Calculated properties

ZrN (space group Fm$\bar{3}$m), palladium diffusion via vacancies, on N's site, paired with a vacancy of N
functional: DFT-r2SCAN
q$_{Bader}$(Pd) at the transition state: -1.36 e
μ(Pd) at the transition state: 0 Bohr magnetons
relaxation volume at the saddle point: 22.2 Å3
shortest Pd–N separation in the transition-state geometry: 2.15 Å
shortest Pd–Zr separation in the transition-state geometry: 2.48 Å

clean Pd(111), surface Pd atom (bonded to 9 Pd, and to N of the adsorbate; 0.2 Å above the adsorbate-free surface's top heavy atom) beside intact adsorbed SiMe3(NMe2), coverage 0.95 per nm²
functional: r2SCAN on r2SCAN+rVV10 geometries
ground-state Bader charge of Pd: 0.10 e
Bader charge of Pd with the core hole (hole charge included): 0.25 e

WC (space group P$\bar{6}$m2), Pd$_\text{C}$ center
functional: DFT-r2SCAN
Pd Bader charge: -0.66 e
μ(Pd): 0 Bohr magnetons
relaxation volume: 14.0 Å3
shortest palladium-tungsten distance: 2.38 Å
shortest palladium-carbon distance: 2.82 Å

NbB2 (space group P6/mmm), Pd on B's site
functional: DFT-r2SCAN
Pd Bader charge: -1.20 e
μ(Pd): 0 Bohr magnetons
relaxation volume: 14.0 Å3
shortest palladium-boron distance: 2.01 Å
shortest palladium-niobium distance: 2.61 Å

single interstitial Pd atom in a-Ta$_{50}$N$_{32}$O$_{18}$, relaxed from the largest voids, mean over sites
functional: DFT-r2SCAN
remark: a learned potential made the glass
Bader effective charge of Pd at its stable site, positive for electron loss: -0.50 e
V$_{Bader}$(Pd) at the energy minimum: 18.6 Å3
magnetic moment of Pd at rest (not at a saddle point): 0 Bohr magnetons
shortest Pd–X distance (X = any atom), relaxed geometry: 2.24 Å